First-principles data

cubic lanthanum aluminium oxide, +2.4% biaxial strain in the (111) plane / MACE-MPA-0 (machine-learned potential) / energy relative to the unstrained structure: 16.75 meV atom⁻¹ / average in-plane normal stress (+ tensile, − compressive): 9.736 GPa
CSnZr₂ MAX phase (P6₃/mmc), -1.5% biaxial strain in the (0001) plane / r²SCAN / D(E) averaged from about 0.2 eV below to about 0.2 eV above EF: 0.389 states/eV per atom / energy relative to the unstrained structure: 6.263 meV atom⁻¹ / average in-plane normal stress (+ tensile, − compressive): -3.610 GPa